First-principles data

LiCoSiO4 (space group Imma); r2SCAN; cell volume per atom: 9 Å3/atom
BaGa2Te4 (space group P4/nbm, tetragonal); r2SCAN+rVV10; density: 5.38 g/cm³; E_hull (compound itself excluded from the hull): -48 meV per atom; E_coh per atom: 3.55 eV per atom
ScMgB (space group P-3m1); r2SCAN; net magnetization: 0.0 μB per atom
BrCl3 (space group C2/m, monoclinic); r2SCAN+rVV10; E_form: -0.1 eV per atom
CsAlI4 (space group I41/amd, tetragonal); r2SCAN+rVV10; cell volume per atom: 52 Å3/atom
Sr2Sn (space group Fm-3m, cubic); r2SCAN; net magnetization: 0.0 μB per atom
ordered SrMnSb0.5As1.5 (space group Imm2, orthorhombic); r2SCAN; E_form: -0.9 eV per atom
CsNiO2 (space group P-1, triclinic); r2SCAN+U; cell volume per atom: 22 Å3/atom
Sc2Al3Si (space group Amm2); r2SCAN; net magnetization: 0.0 μB per atom
CrO(OH) (space group Cmc21); r2SCAN+rVV10; largest atom-resolved magnetic moment: 2.41 Bohr magnetons; saturation magnetic polarisation Js: 0.00 T
NaLiCoF4 (space group Cmcm, orthorhombic); PBE; cell volume per atom: 12 Å3/atom
AgMgF5 (space group P-1, triclinic); r2SCAN; density: 4.04 g/cm³; E_hull (compound itself excluded from the hull): 21 meV per atom; E_coh per atom: 3.57 eV per atom
KCaBi (space group P4/nmm, tetragonal); G0W0 with the Wannier-Mott model (from r2SCAN) (remark: with the Wannier-Mott model standing in for that equation, estimated for the indirect exciton, with the direct one at 1.98 eV); calculated optical band gap (G0W0-BSE): 1.86 eV
NaSbSeS (space group Cc, monoclinic); r2SCAN; density: 3.91 g/cm³; E_hull (compound itself excluded from the hull): 25 meV per atom; E_coh per atom: 3.03 eV per atom
Zr2Fe3Be (space group P63/mmc, hexagonal); r2SCAN; minimum plasma frequency over all directions: 1.59 eV; largest principal plasma frequency: 1.63 eV; RMS Fermi velocity vF,rms: 2.80 10⁵ m/s; resistivity–MFP product: 57.5 10⁻¹⁶ Ω m²; product of bulk resistivity and mean free path along the most favourable axis: 53.3 10⁻¹⁶ Ω m²; resistivity scaling figure of merit ρ0 × λ (worst axis): 59.8 10⁻¹⁶ Ω m²
Pd6SnBi2 (space group I4mm, tetragonal); r2SCAN; E_form: -0.4 eV per atom
Hf3Ni2Ru3B2 (space group Pbam, orthorhombic); r2SCAN; density: 12.19 g/cm³; E_coh per atom: 6.64 eV per atom; density of states at the Fermi level: 0.32 per eV per atom
PaSc (space group I41/amd, tetragonal), spin polarization neglected; r2SCAN; cell volume per atom: 24 Å3/atom
ordered Na0.5Li0.5VCl3 (space group R3, rhombohedral); r2SCAN+U; cell volume per atom: 21 Å3/atom
La2PtSi2 (space group C2/m, monoclinic); r2SCAN; net magnetization: 0.0 μB per atom
Mn2CrTi2N5 (space group R3m); r2SCAN+rVV10; E_form: -1.2 eV per atom
TiFeH6 (space group F-43m, cubic); r2SCAN; net magnetization: 0.0 μB per atom
KMnO2 (space group Pmma); r2SCAN+U+rVV10; density: 4.06 g/cm³; E_hull (compound itself excluded from the hull): 8 meV per atom
Lu2CuSe3Br (space group P3m1); HSE06; calculated lowest direct bandgap: 2.43 eV
LuCuTe2 (space group R3m); r2SCAN+rVV10; net magnetization: 0.0 μB per atom
zinc blende LiBr; r2SCAN; E_form: -1.7 eV per atom; vs experiment: LiBr (NaCl type, Fm-3m): formation enthalpy = -1.82 eV/atom (298 K)
LaNiRuP2 (space group I-4m2); r2SCAN; net magnetization: 0.1 μB per atom
BaFeSi2O6 (space group I4/mmm, tetragonal); r2SCAN; net magnetization: 0.0 μB per atom
ScAl3C3 (space group P63/mmc, hexagonal); r2SCAN; calculated lowest direct bandgap: 1.72 eV
SrCa2SnS4 (space group Pmn21); r2SCAN; cell volume per atom: 25 Å3/atom
Zn2SnSeS3 (space group Cm, monoclinic); HSE06; cell volume per atom: 23 Å3/atom
HfNb3Re4C2 (space group P4mm, tetragonal); r2SCAN; incompressibility: 286 GPa